First-principles data

[DFT (r2SCAN)] dangling bond on a Si atom back-bonded to three Si atoms, with H added, near the interface between HfSiO4 and Si(001), 0.6 Å into the silicon from its lower (001) interface with HfSiO4 (interface 2) (remark: one site in one model; shallow levels aren't counted; a lower structure may be missing): single stable charge state over the full range of EF in the Si gap = 0.00 e
[DFT (r2SCAN)] P on Si's site near the interface of SiO2 on Si(001) (model 3), depth in Si = 7.7 Å, relative to interface 1 (remark: one site in one model; shallow levels aren't counted): single stable charge state over the full range of EF in the Si gap = 1 e
[TASK] N vacancy near the Si3N4-on-Si(001) interface after O addition to the defect, d_int = 0.3 Å (in a-Si3N4, from interface #1) (remark: one site in one model; shallow levels aren't counted; the defect moves or rebonds away from this site; includes a wider rearrangement of the stack; its depth differs with its charge): single stable charge state over the full range of EF in the Si gap = 1 e